Computed values

Formula	Space group	Case	Method	Remark	Result	measured
Mg3SbN	Pm-3m	-	r2SCAN meta-GGA	-	max. principal κL (300 K, BTE, r2SCAN) 8.80 W/mK	-
stannite Cu2CdGeTe4	-	temperature: 300	r2SCAN meta-GGA	-	max. principal κL (300 K, BTE, r2SCAN) 5.67 W/mK; isotopically pure average lattice thermal conductivity at 300 K (r2SCAN, BTE) 5.39 W/mK; 4-phonon to total scattering rate ratio for heat-carrying modes (phonon BTE, r2SCAN, 300 K) 16.8 %; phonon mean-free-path at a normalised accumulated thermal conductivity of 0.5 at 300 K (Peierls–Boltzmann equation, r²SCAN) 112.1 nm; r2SCAN phonon thermal conductivity in the a direction at 300 K from Boltzmann transport theory 5.67 W/mK; κ_lat,b (300 K, BTE, r2SCAN) 5.67 W/mK	-
Zn2GeSe4	#121	-	r2SCAN meta-GGA	-	max. principal κL (300 K, BTE, r2SCAN) 9.22 W/mK	-
langasite-type SNGS	-	-	r2SCAN meta-GGA	-	max. principal κL (300 K, BTE, r2SCAN) 2.51 W/mK	-
alpha-sodium disilicate	-	temperature: 300	r2SCAN meta-GGA	-	max. principal κL (300 K, BTE, r2SCAN) 3.00 W/mK; isotopically pure average lattice thermal conductivity at 300 K (r2SCAN, BTE) 2.73 W/mK; 4-phonon to total scattering rate ratio for heat-carrying modes (phonon BTE, r2SCAN, 300 K) 27.8 %; phonon mean-free-path at a normalised accumulated thermal conductivity of 0.5 at 300 K (Peierls–Boltzmann equation, r²SCAN) 6.2 nm; r2SCAN phonon thermal conductivity in the a direction at 300 K from Boltzmann transport theory 2.63 W/mK; κ_lat,b (300 K, BTE, r2SCAN) 3.00 W/mK	-
Mg2GeO4	Fd-3m	-	r2SCAN+rVV10	-	max. principal κL (300 K, BTE, r2SCAN) 37.02 W/mK	-
4H-tin diselenide	-	-	r2SCAN+rVV10	-	max. principal κL (300 K, BTE, r2SCAN) 9.80 W/mK	-
samarium stannate	#227	temperature: 300	r2SCAN meta-GGA	-	max. principal κL (300 K, BTE, r2SCAN) 5.08 W/mK; isotopically pure average lattice thermal conductivity at 300 K (r2SCAN, BTE) 5.14 W/mK; 4-phonon to total scattering rate ratio for heat-carrying modes (phonon BTE, r2SCAN, 300 K) 7.7 %; phonon mean-free-path at a normalised accumulated thermal conductivity of 0.5 at 300 K (Peierls–Boltzmann equation, r²SCAN) 90.9 nm; r2SCAN phonon thermal conductivity in the a direction at 300 K from Boltzmann transport theory 5.08 W/mK; κ_lat,b (300 K, BTE, r2SCAN) 5.08 W/mK	-
LuAsO4	I41/amd	-	r2SCAN meta-GGA	-	max. principal κL (300 K, BTE, r2SCAN) 12.43 W/mK	-
Mg3Se2S	#164	temperature: 300	r2SCAN+rVV10	-	max. principal κL (300 K, BTE, r2SCAN) 5.44 W/mK; isotopically pure average lattice thermal conductivity at 300 K (r2SCAN, BTE) 5.46 W/mK; 4-phonon to total scattering rate ratio for heat-carrying modes (phonon BTE, r2SCAN, 300 K) 10.2 %; phonon mean-free-path at a normalised accumulated thermal conductivity of 0.5 at 300 K (Peierls–Boltzmann equation, r²SCAN) 20.7 nm; r2SCAN phonon thermal conductivity in the a direction at 300 K from Boltzmann transport theory 5.44 W/mK; κ_lat,b (300 K, BTE, r2SCAN) 5.44 W/mK	-
orthorhombic dicalcium stannide	-	-	r2SCAN meta-GGA	-	max. principal κL (300 K, BTE, r2SCAN) 1.64 W/mK	-
ordered ZnSe0.25S0.75	#160	-	r2SCAN meta-GGA	-	max. principal κL (300 K, BTE, r2SCAN) 19.40 W/mK	-
Sc6WO12	#148	-	r2SCAN meta-GGA	-	max. principal κL (300 K, BTE, r2SCAN) 7.03 W/mK	-
gadolinium aluminate perovskite	#62	temperature: 300, grain: 20	r2SCAN meta-GGA	without scattering by spins	max. principal κL (300 K, BTE, r2SCAN) 11.03 W/mK; isotopically pure average lattice thermal conductivity at 300 K (r2SCAN, BTE) 10.00 W/mK; r2SCAN phonon thermal conductivity in the a direction at 300 K from Boltzmann transport theory 8.69 W/mK; κ_lat,b (300 K, BTE, r2SCAN) 10.02 W/mK; lattice thermal conductivity along [001] at 300 K obtained by solving the BTE with r2SCAN force constants 11.03 W/mK	-
Cd3O2S	#9	-	r2SCAN meta-GGA	-	max. principal κL (300 K, BTE, r2SCAN) 4.04 W/mK; isotopically pure average lattice thermal conductivity at 300 K (r2SCAN, BTE) 3.82 W/mK; 4-phonon to total scattering rate ratio for heat-carrying modes (phonon BTE, r2SCAN, 300 K) 18.7 %; phonon mean-free-path at a normalised accumulated thermal conductivity of 0.5 at 300 K (Peierls–Boltzmann equation, r²SCAN) 23.7 nm; r2SCAN phonon thermal conductivity in the a direction at 300 K from Boltzmann transport theory 3.89 W/mK; κ_lat,b (300 K, BTE, r2SCAN) 3.41 W/mK	-
CdBeSe2	I-42d	temperature: 300	r2SCAN+rVV10	-	max. principal κL (300 K, BTE, r2SCAN) 7.85 W/mK; isotopically pure average lattice thermal conductivity at 300 K (r2SCAN, BTE) 7.57 W/mK; 4-phonon to total scattering rate ratio for heat-carrying modes (phonon BTE, r2SCAN, 300 K) 11.6 %; phonon mean-free-path at a normalised accumulated thermal conductivity of 0.5 at 300 K (Peierls–Boltzmann equation, r²SCAN) 162.0 nm; r2SCAN phonon thermal conductivity in the a direction at 300 K from Boltzmann transport theory 7.85 W/mK; κ_lat,b (300 K, BTE, r2SCAN) 7.85 W/mK	-
magnesium orthovanadate	#64	-	r2SCAN meta-GGA	-	max. principal κL (300 K, BTE, r2SCAN) 10.59 W/mK	-
Zn3BeS4	#121	temperature: 300	r2SCAN+rVV10	-	max. principal κL (300 K, BTE, r2SCAN) 19.74 W/mK; isotopically pure average lattice thermal conductivity at 300 K (r2SCAN, BTE) 20.69 W/mK; 4-phonon to total scattering rate ratio for heat-carrying modes (phonon BTE, r2SCAN, 300 K) 9.7 %; phonon mean-free-path at a normalised accumulated thermal conductivity of 0.5 at 300 K (Peierls–Boltzmann equation, r²SCAN) 263.9 nm; r2SCAN phonon thermal conductivity in the a direction at 300 K from Boltzmann transport theory 19.28 W/mK; κ_lat,b (300 K, BTE, r2SCAN) 19.28 W/mK	-
monoclinic copper germanium sulfide	#9	temperature: 300	r2SCAN meta-GGA	-	max. principal κL (300 K, BTE, r2SCAN) 6.31 W/mK; isotopically pure average lattice thermal conductivity at 300 K (r2SCAN, BTE) 6.05 W/mK; 4-phonon to total scattering rate ratio for heat-carrying modes (phonon BTE, r2SCAN, 300 K) 12.9 %; phonon mean-free-path at a normalised accumulated thermal conductivity of 0.5 at 300 K (Peierls–Boltzmann equation, r²SCAN) 135.5 nm; r2SCAN phonon thermal conductivity in the a direction at 300 K from Boltzmann transport theory 6.14 W/mK; κ_lat,b (300 K, BTE, r2SCAN) 5.96 W/mK	thermal conductivity 1.2 W/(m K) (polycrystal, 298 K)
ordered Mg0.5Cd0.5O	#166	-	r2SCAN meta-GGA	-	max. principal κL (300 K, BTE, r2SCAN) 9.04 W/mK; r2SCAN gain in phonon thermal conductivity at 300 K with all elements monoisotopic 2.71 %	-
AgZn2GaSe4	I-42m	-	r2SCAN meta-GGA	-	max. principal κL (300 K, BTE, r2SCAN) 3.14 W/mK; r2SCAN gain in phonon thermal conductivity at 300 K with all elements monoisotopic 1.14 %	-
CdAlBiTe	#160	-	r2SCAN meta-GGA	-	max. principal κL (300 K, BTE, r2SCAN) 7.02 W/mK	-
scheelite-type bismuth arsenate	-	-	r2SCAN meta-GGA	-	max. principal κL (300 K, BTE, r2SCAN) 2.89 W/mK	-
cubic magnesium peroxide	-	-	r2SCAN meta-GGA	-	max. principal κL (300 K, BTE, r2SCAN) 39.42 W/mK	-